Crystal; Space group; Functional; Result
ZnPt5Mg6; P2/m; DFT-r2SCAN; "PDOS(EF) of platinum 5d orbitals per eV per atom of Pt 0.18; PDOS(EF) of zinc 3d orbitals per eV per atom of Zn 0.006"
InNi8Mg3; R3m; DFT-r2SCAN; "PDOS(EF) of nickel 3d orbitals per eV per atom of Ni 1.03; PDOS(EF) of indium 5s orbitals per eV per atom of In 0.25; PDOS(EF) of indium 5p orbitals per eV per atom of In 0.31"
Sr2MgZn5; Cmcm; DFT-r2SCAN; "PDOS(EF) of strontium 4d orbitals per eV per atom of Sr 1.07; PDOS(EF) of zinc 3d orbitals per eV per atom of Zn 0.006"
Ga3Zn2Ba; P6/mmm; DFT-r2SCAN; "PDOS(EF) of barium 5d orbitals per eV per atom of Ba 0.43; PDOS(EF) of zinc 3d orbitals per eV per atom of Zn 0.012; PDOS(EF) of gallium 4s orbitals per eV per atom of Ga 0.092; PDOS(EF) of gallium 4p orbitals per eV per atom of Ga 0.36"
GaMg2Sr8; C2/m; DFT-r2SCAN; "PDOS(EF) of strontium 4d orbitals per eV per atom of Sr 0.65; PDOS(EF) of gallium 4s orbitals per eV per atom of Ga 0.020; PDOS(EF) of gallium 4p orbitals per eV per atom of Ga 0.49"
IrTaTi4; C2/m; DFT-r2SCAN; "PDOS(EF) of titanium 3d orbitals per eV per atom of Ti 1.13; PDOS(EF) of tantalum 5d orbitals per eV per atom of Ta 0.68; PDOS(EF) of iridium 5d orbitals per eV per atom of Ir 0.16"
GaAuMg; Pnma; DFT-r2SCAN; "PDOS(EF) of gold 5d orbitals per eV per atom of Au 0.076; PDOS(EF) of gallium 4s orbitals per eV per atom of Ga 0.060; PDOS(EF) of gallium 4p orbitals per eV per atom of Ga 0.48"
Pt2Mg3Y; C2/m; DFT-r2SCAN; "PDOS(EF) of yttrium 4d orbitals per eV per atom of Y 0.74; PDOS(EF) of platinum 5d orbitals per eV per atom of Pt 0.14"
Ni4Zr2ScGe2Si2; Immm; DFT-r2SCAN; "PDOS(EF) of scandium 3d orbitals per eV per atom of Sc 0.88; PDOS(EF) of zirconium 4d orbitals per eV per atom of Zr 0.51; PDOS(EF) of nickel 3d orbitals per eV per atom of Ni 0.74; PDOS(EF) of germanium 4s orbitals per eV per atom of Ge 0.013; PDOS(EF) of germanium 4p orbitals per eV per atom of Ge 0.18; PDOS(EF) of silicon 3p orbitals per eV per atom of Si 0.36"
RbIr(PO4)2; R-3; DFT-r2SCAN; "PDOS(EF) of iridium 5d orbitals per eV per atom of Ir 1.24; PDOS(EF) of phosphorus 3p orbitals per eV per atom of P 0.015; PDOS(EF) of oxygen 2p orbitals per eV per atom of O 0.14"
Hf6VIr5; Cmmm; DFT-r2SCAN; "PDOS(EF) of hafnium 5d orbitals per eV per atom of Hf 0.37; PDOS(EF) of vanadium 3d orbitals per eV per atom of V 0.98; PDOS(EF) of iridium 5d orbitals per eV per atom of Ir 0.54"
MgIr3B4; Cmcm; DFT-r2SCAN; "PDOS(EF) of iridium 5d orbitals per eV per atom of Ir 0.23; PDOS(EF) of boron 2p orbitals per eV per atom of B 0.11"